Computed values

HfZrO4 in Pc, F on O's site next to Y on Zr's site, polar orthorhombic phase, Hf and Zr in alternate (001) planes, charge -1, spin 1/2, on the O site with 1 Hf and 2 Zr at a mean 2.11 Å, about C1 symmetry, nucleus: Zr with 6 O at 2.11 to 2.40 Å and 1 F at 2.19 Å, with the most spin by PBEsol on HSE06 geometries (remark: hardly checked against measurements for such a metal; this charge is never the stable one; much of the isotropic part may be the PAW potential's error; the isotropic part is numerically unsure by about 3 MHz; the orbital term is left out, and may be large; the isotropic part lacks core polarization) -> ⁹¹Zr isotropic hyperfine coupling constant 51.6 MHz
monoclinic ZrO2 in P21/c, Pd on Zr's site, charge +1, spin 1/2, about C1 symmetry, nucleus: Zr with 7 O at 2.05 to 2.36 Å, 2.36 Å from the atom with the most spin by HSE (remark: hardly checked against measurements for such a metal; a lower, rearranged state exists; the isotropic part is numerically unsure by about 3 MHz; the isotropic part lacks core polarization) -> ⁹¹Zr isotropic hyperfine coupling constant 6.97 MHz
AlN (aluminium nitride), complex of substitutional zirconium on the aluminum site and a nitrogen interstitial, charge -1, spin 1/2, about C1 symmetry, nucleus: Zr with 5 N at 2.04 to 2.13 Å, part of the defect, 2.04 Å from the atom with the most spin by PBEsol on HSE06 geometries (remark: this charge is never the stable one; the isotropic part is numerically unsure by about 3 MHz; the isotropic part lacks core polarization) -> ⁹¹Zr isotropic hyperfine coupling constant 17.1 MHz
zircon (ZrSiO4), complex of substitutional aluminum on the silicon site and substitutional nitrogen on the oxygen site, charge +3, spin 1/2, about C1 symmetry, nucleus: Zr with 8 O at 2.08 to 2.65 Å, 3.44 Å from the atom with the most spin by DD-PBE0 on HSE06 geometries (remark: the isotropic part is numerically unsure by about 3 MHz; the isotropic part lacks core polarization) -> ⁹¹Zr isotropic hyperfine coupling constant -3.79 MHz